Compound  Case  Functional  Remark  Result
Cu2O(100) model of the Cu native oxide, with 5.6 bridging OH sites per nm²  reaction CoCp2 → Co(C5H5)* + C5H5* (CoCp2 = bis(cyclopentadienyl)cobalt), surface cell area 1.43 nm²  optB88-vdW//r2SCAN+rVV10  r2SCAN+rVV10 missed its lab check on barriers; a higher saddle may lie on the way; a lower path may exist; a spin crossing wasn't calculated; its electronic state is in doubt  ΔE‡ (from the adsorbed state) 2.23 eV; E_TS relative to the separated reactants 1.42 eV
amorphous SiO2 with 4.1 OH per nm²  reaction O-H* + MoO2Br2 → O-MoOBr2(OH)*, 1.45 nm² cell  ωB97M-V//r2SCAN+rVV10  r2SCAN+rVV10 missed its lab check on barriers; one patch of a glass that a learned potential made; the slab has a lower form  ΔE‡ (from the adsorbed state) 0.82 eV; E_TS relative to the separated reactants -0.04 eV
otherwise H-covered Si(001)-(2×1) with SB steps (rebonded)  reaction NH3(g) → NH2* + H* (dissociative adsorption) at the two atoms of the upper terrace's last dimer (bare Si and bare Si), 4.73 nm² supercell  rev-vdW-DF2//r2SCAN+rVV10  r2SCAN+rVV10 missed its lab check on barriers  transition-state energy relative to the adsorbed state 0.70 eV; E_TS relative to separated reactants -0.45 eV; reverse barrier 1.67 eV
adsorbate-free Si(001)-(2×1)  reaction NH3(g) → NH2* + H* (dissociative adsorption) at neighbouring atoms of two dimers in one row (bare Ge and bare Ge), 2.36 nm² supercell  rev-vdW-DF2//r2SCAN+rVV10  r2SCAN+rVV10 missed its lab check on barriers; a state with two lone dangling bonds may have a lower, spin-polarized form; the adsorbed state is at another site  transition-state energy relative to the adsorbed state 1.60 eV
β-Si3N4(0001) terminated with 6.0 NH2 and 6.0 NH groups per nm²  reaction N-AlMeCl* + NH3 → N-AlCl(NH2)* + CH4 (co-reactant's ligand exchange; following N-H* + AlMe2Cl → N-AlMeCl* + CH4; the grafted Al is bonded to one N and two NH2 of the surface), 1.50 nm² supercell  ωB97M-V//r2SCAN+rVV10 with a CCSD(T) cluster correction  r2SCAN+rVV10 missed its lab check on barriers  transition-state energy relative to the adsorbed state 1.61 eV; E_TS relative to separated reactants 1.22 eV; reverse reaction barrier measured from an intermediate 2.70 eV
4H-SiC(11-20) covered with H  reaction SiCl2(g) + H* → SiHCl2* (insertion in a surface bond) at a surface Si atom, 1.07 nm² supercell  r2SCAN+rVV10  not checked against measurements  transition-state energy relative to the adsorbed state 0.78 eV; E_TS relative to separated reactants 0.19 eV; reverse barrier 1.85 eV; overall kinetic barrier (largest cumulative energy climb between any state and a later one) 0.78 eV
clean germanium (100) surface with p(2×2) ordering of buckled dimers  reaction SiHCl3 → SiHCl2* + Cl*, surface cell area 1.28 nm²  r2SCAN+rVV10  this method missed its lab check on barriers; a lower path may exist  ΔE‡ (from the adsorbed state) 0.44 eV; E_TS relative to the separated reactants -0.05 eV
hydroxylated (0001) surface of α-Al2O3 with a bridging OH density of 15.3 nm⁻²  reaction O-H* + SiMe3(OEt) → O-SiMe3* + EtOH (first ligand exchange), 1.37 nm² supercell  ωB97M-V//r2SCAN+rVV10  r2SCAN+rVV10 missed its lab check on barriers  transition-state energy relative to the adsorbed state 1.73 eV; E_TS relative to separated reactants 0.84 eV; reverse reaction barrier measured from an intermediate 0.16 eV; overall energy barrier including desorption (largest rise from any state to a later one) 2.37 eV
clean Mo(110) surface  reaction SiMe2(nOct)(NMe2) → SiMe2(nOct)* + NMe2* (SiMe2(nOct)(NMe2) = (dimethylamino)dimethyl(octyl)silane), surface cell area 1.54 nm²  r2SCAN+rVV10  this method missed its lab check on barriers; crowded by its periodic images  ΔE‡ (from the adsorbed state) 0.57 eV; E_TS relative to the separated reactants -1.57 eV
porous organosilicate glass (SiCOH) with two methyl groups to three Si (modelled as Si27C18O45H54)  reaction Si-O + HBr → Si-Br + H-O of one molecule with one Si-O bond, at the bond with the lowest transition state found  r2SCAN on r2SCAN+rVV10 geometries  barely checked against measurements; the glass is a bond-switching model; probably about 0.2 eV too low, to judge by coupled cluster on molecules  activation energy relative to the molecule's lowest-energy state next to the bond 1.13 eV